Simulation summary

Calculations on an In atom (neighbours O at 2.10, 2.14, 2.15 and 2.24 Å; nearest metal Zn at 3.09 Å; 2.32 Å from the defect) with the most spin in its sphere at an O vacancy (charge +1; the missing O was bonded to 1 In, 1 Ga and 1 Zn; nearest metals In at 2.3 Å, Zn at 2.6 Å, Zn at 2.8 Å, Ga at 2.9 Å and In at 3.1 Å) in a-InGaZnO4 (low density, 5.24 g/cc) with HSE06 on r2SCAN geometries (remark: not checked against measurements; a learned potential made the glass; it may ionize in a larger cell; this method's Ga and In couplings were 30 to 70% too small in two measured radicals; the isotropic part lacks core polarization; this form is never the stable one in HSE06) yield an isotropic hyperfine interaction with the indium-115 nucleus of 5899 MHz, a smallest-magnitude eigenvalue of the In-115 hyperfine matrix of 5825 MHz, a principal value of A(¹¹⁵In) with the second-largest magnitude of 5832 MHz and a principal value of A(¹¹⁵In) with the largest magnitude of 6040 MHz.